DFT-PBEsol predicts that intermetallic AuAg2Cd in P-3m1 (lattice parameters set to AuAg2In values) has a mean nearest-neighbour distance of 2.879 angstrom and an average Cd-site bond length (12 nearest neighbors) of 2.969 angstrom. DFT-PBEsol predicts that KInTe2 (potassium indium telluride) in I4/mcm (lattice parameters set to TlInTe2 values) has a mean nearest-neighbour distance of 2.999 angstrom and an average K-site bond length (10 nearest neighbors) of 3.558 angstrom. DFT-PBEsol predicts that TaN in P-62m (+4.5% shear strain between [11-20] and [1-100]) has a mean nearest-neighbour distance of 2.070 angstrom, a distance from tantalum to the closest atom in its first coordination shell of 2.021 angstrom and a longest Ta bond length in the first coordination shell of 2.166 angstrom. DFT-PBEsol predicts that hcp hafnium in P6_3/mmc ((0001) in-plane biaxial strain of +2%, no out-of-plane cell relaxation) has a mean nearest-neighbour distance of 3.115 angstrom, a distance from hafnium to the closest atom in its first coordination shell of 3.115 angstrom and a longest Hf bond length in the first coordination shell of 3.223 angstrom. DFT-PBEsol gives L21 AlNi2Zr (lattice parameters set to ZrNi2Ga values) a mean nearest-neighbour distance of 2.612 angstrom and an average Al-site bond length (8 nearest neighbors) of 2.612 angstrom. DFT-PBEsol predicts that intermetallic PtAl in I4_1/amd (lattice parameters set to PtCu values) has a mean nearest-neighbour distance of 2.656 angstrom and an average Al-site bond length (12 nearest neighbors) of 2.664 angstrom. DFT-PBEsol gives barium tungstate (BaWO4) in I4_1/a (lattice parameters set to PbWO4 values) a mean nearest-neighbour distance of 1.925 angstrom and an average Ba-site bond length (8 nearest neighbors) of 2.619 angstrom. DFT-PBEsol gives NiAs-type SnIr ((0001) in-plane biaxial strain of +1.6%, no out-of-plane cell relaxation) a mean nearest-neighbour distance of 2.722 angstrom, a distance from iridium to the closest atom in its first coordination shell of 2.722 angstrom and a longest Ir bond length in the first coordination shell of 2.798 angstrom. DFT-r2SCAN predicts that YC6 in Pm-3m (on the lattice of YB6) has a mean nearest-neighbour distance of 1.540 angstrom and an average C-site bond length (5 nearest neighbors) of 1.837 angstrom. DFT-PBEsol predicts that yttrium arsenide (YAs) in Fm-3m (lattice parameters set to ScAs values) has a mean nearest-neighbour distance of 2.705 angstrom and an average Y-site bond length (6 nearest neighbors) of 2.705 angstrom. DFT-PBEsol predicts that SrGaSiH in P3m1 (+1% biaxial strain in the (0001) plane) (remark: doubtful) has a mean nearest-neighbour distance of 2.107 angstrom. DFT-PBEsol gives 211 MAX phase AlTi2C ((0001) in-plane biaxial strain of +1.5%, no out-of-plane cell relaxation) a mean nearest-neighbour distance of 2.304 angstrom, a distance from aluminum to the closest atom in its first coordination shell of 2.895 angstrom and a longest Al bond length in the first coordination shell of 3.083 angstrom. DFT-PBEsol predicts that B2 ruthenium aluminide ((001) in-plane biaxial strain of -3%, no out-of-plane cell relaxation) has a mean nearest-neighbour distance of 2.526 angstrom, a distance from aluminum to the closest atom in its first coordination shell of 2.526 angstrom and a longest Al bond length in the first coordination shell of 2.526 angstrom. DFT-PBEsol gives rock-salt calcium selenide ((001) in-plane biaxial strain of +2%, no out-of-plane cell relaxation) a mean nearest-neighbour distance of 2.934 angstrom, a distance from calcium to the closest atom in its first coordination shell of 2.934 angstrom and a longest Ca bond length in the first coordination shell of 2.992 angstrom. DFT-PBEsol predicts that Ga3P2As in P3m1 (lattice parameters set to In3P2As values) has a mean nearest-neighbour distance of 2.547 angstrom and an average Ga-site bond length (4 nearest neighbors) of 2.576 angstrom. DFT-PBEsol gives Rh3Ag in P4/mmm a mean nearest-neighbour distance of 2.653 angstrom, a unit-cell parameter a of 2.705 angstrom, a cell parameter along the c axis of 7.809 angstrom and an average Rh-site bond length (12 nearest neighbors) of 2.703 angstrom. DFT-PBEsol gives GaAl3As4 in R3m (on the lattice of InAl3As4) a mean nearest-neighbour distance of 2.503 angstrom and an average Ga-site bond length (4 nearest neighbors) of 2.504 angstrom. DFT-PBEsol gives hexagonal Ag2O in P-3m1 (on the lattice of Ag2F) a mean nearest-neighbour distance of 2.354 angstrom and an average O-site bond length (6 nearest neighbors) of 2.354 angstrom. DFT-PBEsol gives Ti2CN in P4/mmm (on the lattice of Zr2CN) a mean nearest-neighbour distance of 2.307 angstrom and an average Ti-site bond length (6 nearest neighbors) of 2.307 angstrom. DFT-PBEsol predicts that wurtzite AlN in P63mc (+3% uniaxial strain along [11-20], other dimensions held) has a mean nearest-neighbour distance of 1.908 angstrom, a distance from nitrogen to the closest atom in its first coordination shell of 1.908 angstrom and a longest N bond length in the first coordination shell of 1.918 angstrom. DFT-PBEsol predicts that TaWSi (tantalum tungsten silicide) in P3m1 (lattice parameters set to TaNbSi values) has a mean nearest-neighbour distance of 2.561 angstrom and an average W-site bond length (6 nearest neighbors) of 2.636 angstrom. DFT-r2SCAN gives NaN3 in R-3m (+1.6% biaxial strain in the (0001) plane, other dimensions held) a mean nearest-neighbour distance of 1.512 angstrom, a distance from sodium to the closest atom in its first coordination shell of 2.508 angstrom and a longest Na bond length in the first coordination shell of 2.508 angstrom. DFT-PBEsol gives copper gallium diselenide (CuGaSe2) in I-42d (lattice parameters set to CuInSe2 values) a mean nearest-neighbour distance of 2.493 angstrom and an average Ga-site bond length (4 nearest neighbors) of 2.523 angstrom. DFT-PBEsol predicts that HgAl2Se4 in I-4 (on the lattice of HgAl2S4) has a mean nearest-neighbour distance of 2.387 angstrom and an average Se-site bond length (3 nearest neighbors) of 2.435 angstrom. DFT-PBEsol predicts that Ca2PBr in R-3m (lattice parameters set to Ca2PI values) has a mean nearest-neighbour distance of 2.963 angstrom and an average Br-site bond length (6 nearest neighbors) of 3.303 angstrom. DFT-PBEsol gives WNbC (tungsten niobium carbide) in R3m (lattice parameters set to WMoC values) a mean nearest-neighbour distance of 2.095 angstrom and an average Nb-site bond length (3 nearest neighbors) of 2.129 angstrom. DFT-PBEsol predicts that intermetallic AuSn3 in Pm-3m (lattice parameters set to AuCu3 values) has a mean nearest-neighbour distance of 2.626 angstrom and an average Sn-site bond length (12 nearest neighbors) of 2.626 angstrom. DFT-PBEsol predicts that silver subfluoride (Ag2F) in P-3m1 (+2% uniaxial strain along [1-100], other dimensions held) has a mean nearest-neighbour distance of 2.459 angstrom, a distance from fluorine to the closest atom in its first coordination shell of 2.459 angstrom and a longest F bond length in the first coordination shell of 2.484 angstrom. DFT-r2SCAN predicts that thallium tantalum selenide (Tl3TaSe4) in I-43m (lattice parameters set to Tl3TaS4 values) has a mean nearest-neighbour distance of 2.684 angstrom and a mean first-shell distance ⟨R⟩ for the Se site of 2.395 angstrom. DFT-PBEsol gives GaB2N2P in I-4m2 (lattice parameters set to AlB2N2P values) a mean nearest-neighbour distance of 1.758 angstrom and an average Ga-site bond length (4 nearest neighbors) of 1.902 angstrom. DFT-PBEsol predicts that intermetallic TaMo3 in P4/mmm (lattice parameters set to WMo3 values) has a mean nearest-neighbour distance of 2.706 angstrom and an average Ta-site bond length (8 nearest neighbors) of 2.735 angstrom. DFT-PBEsol predicts that InGaAlAs3 (indium gallium aluminum arsenide) in Imm2 (lattice parameters set to InGaAlP3 values) has a mean nearest-neighbour distance of 2.397 angstrom and an average As-site bond length (4 nearest neighbors) of 2.424 angstrom.